Simulation summary

ωB97M-V/SMD//B3LYP-D4 gives the transition state in the aqueous oxidation of the Ge-Ge bond of GeH2(GeH3)-GeH3 (a cluster model of germanium) by H2O2 (4 further explicit waters, etchant at 1 mol/L, one-step oxidation; at this point: 2 Ge-O bonds form, Ge-Ge breaks and O-O breaks) a WBI of the Ge–Ge bond to the leaving group of 0.78, an IAO charge on the central Ge atom of 0.22 e, a net atomic charge of the leaving Ge from IAO population analysis of 0.35 e and a Wiberg bond index of the forming Ge–O bond of 0.22.
ωB97M-V/SMD//B3LYP-D4 gives the third transition state in the aqueous oxidation of the Ge-Ge bond of GeH(OH)2-GeH3 (a cluster model of germanium) by H2SO5 (3 further explicit waters, etchant at 1 mol/L, its parts already together, multistep oxidation; at this point: 2 Ge-O bonds form, Ge-Ge breaks and O-O breaks) (remark: probably too high, as this functional overestimates saddles with a long O-O bond) a WBI of the Ge–Ge bond to the leaving group of 0.64, an IAO charge on the central Ge atom of 1.13 e, a net atomic charge of the leaving Ge from IAO population analysis of 0.37 e and a Wiberg bond index of the forming Ge–O bond of 0.08.
ωB97M-V/SMD//B3LYP-D4 gives the first transition state in the aqueous cleavage of the Ge-Ge bond of Ge(OH)F2-GeH3 (a cluster model of germanium) by F⁻ (3 further explicit waters, etchant at 1 mol/L, associative path; at this point: Ge-F forms and Ge-O forms) a WBI of the Ge–Ge bond to the leaving group of 0.91, an IAO charge on the central Ge atom of 1.42 e and a net atomic charge of the leaving Ge from IAO population analysis of 0.24 e.
ωB97M-V/SMD//B3LYP-D4 predicts that the transition state in the aqueous oxidation of the Ge-Ge bond of Ge(GeH3)3-GeH3 (a cluster model of germanium) by H2SO5 (3 further explicit waters, etchant at 1 mol/L, its parts already together, one-step oxidation; at this point: 2 Ge-O bonds form, Ge-Ge breaks, O-O breaks and 2 H transfers) (remark: probably too high, as this functional overestimates saddles with a long O-O bond) has a WBI of the Ge–Ge bond to the leaving group of 0.80, an IAO charge on the central Ge atom of -0.10 e, a net atomic charge of the leaving Ge from IAO population analysis of 0.38 e and a Wiberg bond index of the forming Ge–O bond of 0.14.